Simulation summary

At the transition-state theory on r2SCAN+rVV10 level, the reaction O-H* + Ru(acac)2(CO)2 → O-Ru(acac)(CO)2* + Hacac (Ru(acac)2(CO)2 = bis(acetylacetonato)dicarbonylruthenium) at a full inhibitor layer of bis(dimethylamino)dimethylsilane (bound by SiMe2(NMe2)2 + H* → SiC4H12N* + C2H7N; 2.1 per nm²) on amorphous SiO2 with 4.1 OH/nm² (1.45 nm² slab cell, gas phase at 10 Pa) (remark: not checked against measurements; from a constrained structure, not a true saddle; one patch of a glass that a learned potential made; the slab has a lower form; the top may be a constrained point on the way into the layer; with estimated vibrations) shows a log10 of net reaction events per site per second at 150 °C, disregarding competing reactions of -18.6, a log10 of net reaction events per site per second at 250 °C, disregarding competing reactions of -15.8 and a log10 of net reaction events per site per second at 350 °C, disregarding competing reactions of -13.9.
At the transition-state theory on optB88-vdW//r2SCAN+rVV10 level, the reaction AlHMe2 → C2H6Al* + H* (by C-H scission, on the surface's metal atoms; AlHMe2 = hydridodimethylaluminium) at a full inhibitor layer of aniline (bound by aniline → C6H6N* + ½ H2; 4.5 per nm²) on pristine TiN(100) (1.78 nm² slab cell, gas phase at 10 Pa) (remark: not checked against measurements; an unconfirmed saddle; assumes that the H is carried off; other bonds change too; with estimated vibrations) shows a log10 of net reaction events per site per second at 150 °C, disregarding competing reactions of -24.6, a log10 of net reaction events per site per second at 250 °C, disregarding competing reactions of -20.4 and a log10 of net reaction events per site per second at 350 °C, disregarding competing reactions of -17.5.
At the transition-state theory on rev-vdW-DF2//r2SCAN+rVV10 level, the reaction [C6H5N]H* + HfCp(NMe2)3 → [C6H5N]Hf(C5H5)(NMe2)2* + HNMe2 (HfCp(NMe2)3 = (cyclopentadienyl)tris(dimethylamido)hafnium) at a full inhibitor layer of aniline (bound by aniline → C6H6N* + ½ H2; 2.7 per nm²) on clean tungsten (110) surface (1.48 nm² slab cell, gas phase at 10 Pa) (remark: not checked against measurements; with estimated vibrations) shows a log10 of net reaction events per site per second at 150 °C, disregarding competing reactions of -16.9, a log10 of net reaction events per site per second at 250 °C, disregarding competing reactions of -15.0 and a log10 of net reaction events per site per second at 350 °C, disregarding competing reactions of -13.7.
According to transition-state theory on rev-vdW-DF2//r2SCAN+rVV10, the reaction Co(iPr-amd)2 → C16H33CoN4* + H* (by C-H scission; Co(iPr-amd)2 = bis(N,N'-diisopropylacetamidinato)cobalt) on clean ruthenium (0001) surface (1.57 nm² slab cell, gas phase at 10 Pa) (remark: this method missed its lab check on sticking probabilities; assumes that the H is carried off; the adsorbed molecule has a nearly broken bond) has a log10 of net reaction events per site per second at 150 °C, disregarding competing reactions of 4.1, a log10 of net reaction events per site per second at 250 °C, disregarding competing reactions of 4.1, a log10 of net reaction events per site per second at 350 °C, disregarding competing reactions of 4.1 and a log10 of net reaction events per site per second at 450 °C, disregarding competing reactions of 4.0.
According to transition-state theory on rev-vdW-DF2//r2SCAN+rVV10, the reaction O-[C3H9Si]* + InMe3 → O-InMe2* + [C3H9Si]Me (InMe3 = trimethylindium) at a full inhibitor layer of (dimethylamino)trimethylsilane (bound by SiMe3(NMe2) + H* → SiC3H9* + C2H7N; 2.5 per nm²), less one molecule per cell, on amorphous HfO2 with 6.7 OH per nm² (1.19 nm² cell, gas at 10 Pa) (remark: not checked against measurements; one patch of a glass that a learned potential made; with estimated vibrations) has a log10 of net reaction events per site per second at 150 °C, disregarding competing reactions of -19.5, a log10 of net reaction events per site per second at 250 °C, disregarding competing reactions of -16.3 and a log10 of net reaction events per site per second at 350 °C, disregarding competing reactions of -14.1.
At the transition-state theory on rev-vdW-DF2//r2SCAN+rVV10 level, the reaction C8H17S* → C8H17* + S* at a full inhibitor layer of 1-octanethiol (bound by OctSH → C8H17S* + ½ H2; 6.1 per nm²) on clean copper (111) surface (1.48 nm² supercell) (remark: r2SCAN+rVV10 missed its lab check on layers' densities and losses; the product can fall back, so it assumes a further step that takes 1 s; the products may lie far above their lowest places; with estimated vibrations) shows a log10 of net reaction events per site per second at 150 °C, disregarding competing reactions of -15.3.
According to transition-state theory on optB88-vdW//r2SCAN+rVV10, the reaction MoCl5 → MoCl4* + Cl* at a full inhibitor layer of butylphosphonic acid (bound by BuPO3H2 → PC4H10O3* + ½ H2; 4.8 per nm²) on bare Pt(111) (1.67 nm² cell, gas at 10 Pa) (remark: not checked against measurements; from a constrained structure, not a true saddle; the final products' energy is unknown; the inhibitors move aside, over an unknown barrier; the top may be a constrained point on the way into the layer; with estimated vibrations) has a log10 of net reaction events per site per second at 250 °C, disregarding competing reactions of -16.7, a log10 of net reaction events per site per second at 400 °C, disregarding competing reactions of -13.2 and a log10 of net reaction events per site per second at 550 °C, disregarding competing reactions of -10.9.
At the transition-state theory on r2SCAN+rVV10 level, the reaction MoCl5 → MoCl4(Cl)* + Cl* (in which the surface's Si-Cl bond parts, with what it took from the surface in brackets) on β-Si3N4(0001) surface with 6.0 Cl atoms and 6.0 NH groups per nm² (1.50 nm² slab cell, gas phase at 10 Pa) (remark: this method missed its lab check on sticking probabilities) shows a log10 of net reaction events per site per second at 150 °C, disregarding competing reactions of -19.1, a log10 of net reaction events per site per second at 250 °C, disregarding competing reactions of -15.6, a log10 of net reaction events per site per second at 350 °C, disregarding competing reactions of -13.2 and a log10 of net reaction events per site per second at 450 °C, disregarding competing reactions of -11.6.
According to transition-state theory on optB88-vdW//r2SCAN+rVV10, the reaction Mo(CO)6 → Mo(CO)5* + CO at a full inhibitor layer of trimethoxy(phenyl)silane (bound by SiPh(OMe)3 + H* → SiC8H11O2* + CH4O; 1.8 per nm²), less one molecule per cell, on amorphous Al2O3 with 7.2 OH/nm² (1.11 nm² slab cell, gas phase at 10 Pa) (remark: not checked against measurements; one patch of a glass that a learned potential made; the slab has a lower form; with estimated vibrations) has a log10 of net reaction events per site per second at 150 °C, disregarding competing reactions of -3.3, a log10 of net reaction events per site per second at 250 °C, disregarding competing reactions of -2.8 and a log10 of net reaction events per site per second at 350 °C, disregarding competing reactions of -2.4.